* F-terminated monoclinic HfO2(001) (7.6 bridging F/nm²), O atom (bonded to C, and to Hf of the surface; accepting an H bond from O) of intact adsorbed hexafluoroacetylacetone (enol), coverage = 0.95/nm2: r²SCAN+rVV10 (remark: one of several forms of this termination; the surface is metastable, as it has a lower form; at best metastable, as a reacted form is lower) r(O-C) 1.32 Å, interatomic distance of the O-Hf bond (adsorbate to substrate) 2.06 Å, H···A contact length of the accepted hydrogen bond (D = O) 2.08 Å, perpendicular height above the outermost heavy atom of the adsorbate-free substrate 1.0 Å
* diamond (carbon), pair made of a substitutional tin dopant and a substitutional oxygen dopant (SnC–OC), charge state -1, C1 symmetry: r2SCAN O-C bond distance at the defect site 1.293 Å, total spin moment m_spin 1 Bohr magnetons